Q: What does r2SCAN+rVV10 give for BaSb (P6<sub>3</sub>/mmc, no. 194)?
A: The formation enthalpy is -1.18 eV per atom.

Task: estimate the PBE result for NdPtGe (Imm2).
Answer: D<sub>calc</sub> 10.78 g/cc and DOS at E<sub>F</sub> 0.65 per eV per atom

Task: estimate the evGW0 result for CsPF<sub>6</sub> (R-3m, no. 166).
Answer: theoretical bandgap 13.41 eV

Q: What does r2SCAN+D4 give for S<sub>2</sub>O<sub>3</sub>Cl<sub>4</sub> (P-1, no. 2)?
A: The magnetic moment per atom is 0.00 μ_B/atom.

Q: What does r2SCAN+rVV10 give for BaSi<sub>3</sub>P<sub>2</sub>Se<sub>4</sub> (P2<sub>1</sub>, no. 4)?
A: The theoretical bandgap is 1.59 eV.

Q: What does r2SCAN give for FeTa<sub>4</sub>P (I422, no. 97)?
A: The formation energy ΔE<sub>cp</sub> relative to the most competing phases is -32 meV per atom and the DOS at E<sub>F</sub> is 0.37 per eV per atom.

Q: What does HSE06 give for Cu<sub>4</sub>AgLuS<sub>4</sub> (P2/c, no. 13)?
A: The average volume per atom is 16.8 Å^3/atom.

Q: What does PBE give for OsNi<sub>2</sub>WTa<sub>4</sub> (Pmma, no. 51)?
A: The formation enthalpy is -0.29 eV per atom.

Task: estimate the r2SCAN result for ScCu<sub>5</sub>S<sub>4</sub> (P-42m, no. 111).
Answer: D<sub>calc</sub> 4.87 g/cc, formation energy ΔE<sub>cp</sub> relative to the most competing phases 122 meV per atom and atomisation energy per atom 4.14 eV per atom

Q: What does r2SCAN give for TcCd<sub>2</sub>O<sub>4</sub> (Pbam, no. 55)?
A: The largest site-resolved magnetic moment is 1.76 μB, the μ_0M_s is 0.00 T and the FM stabilisation energy against the most favourable competing order is -12 meV per magnetic atom.

Task: estimate the r2SCAN+U result for GeVO<sub>4</sub> (Pmmm, no. 47) (remark: the magnetic order is undecided).
Answer: magnetic moment per atom 0.17 μ_B/atom

Task: estimate the r2SCAN result for InHgPd<sub>3</sub>Mg (P4mm, no. 99).
Answer: mismatch between the occupied parts of the Pd d band and the copper d band 0.07 eV